Hf2C (P-3m1) by PET-MAD-S 1.6 (machine-learned potential) => volume 16.2 Å³/atom
1T-molybdenum disulfide (P-3m1), 2 GPa by non-SCC DFTB+LJ (tight binding) => density of states within about 0.2 eV of the Fermi level 0.403 states/eV per atom, mean Fermi velocity 4.620 10⁵ m/s